Simulation summary

FeMnCsCl₆ (space group P312, #149) by HSE06 (remark: not the ground state) -> magnetic moment 1.1 μB per atom
alpha-Al₄SiC₄ by PBEsol+D3(BJ) -> hole mass (harmonic mean over directions) 1.064 m_e
Ag₃AuSr₄ (space group Pmm2, #25), on the lattice of Sr4AuZn3 by r2SCAN -> computed band gap 0.0 eV
SnAg₂ (space group Cmcm, #63), on the lattice of Ag2Al by LDA -> density of states within about 0.2 eV of the Fermi level 0.209 states/eV per atom
ordered Sn₀.₅Ge₀.₅Se (space group P1̄, #2) by PBEsol -> computed band gap 0.0 eV
AuSbO₂ (space group R3̄m, #166) by MS0 -> density of states within about 0.2 eV of the Fermi level 0.767 states/eV per atom, mean Fermi velocity 3.859 10⁵ m/s
ordered K₀.₄Li₀.₆Br (space group C2/m, #12) by r2SCAN -> formation energy -1.9 eV per atom
Au3In4 (space group C2/m) by SevenNet-0 (machine-learned potential) (remark: without LO-TO splitting) -> highest zone-center phonon 112 cm⁻¹
GaTlTe₂ (space group Ama2, #40) by LDA (remark: doubtful: it includes the strain energy of another functional's geometry) -> formation energy -0.1 eV per atom
Pd₃Pt₃Mn₂ (space group P1, #1) by PET-OMat-S (machine-learned potential) (remark: doubtful) -> bulk modulus 128 GPa
CuHfF₆ (space group P3̄, #147) by optB88-vdW -> magnetic moment 0.1 μB per atom
Ta₅Ti₂ (space group R3̄m, #166), -1% uniaxial strain along [11-20] by r2SCAN -> volume 18 Å³ per atom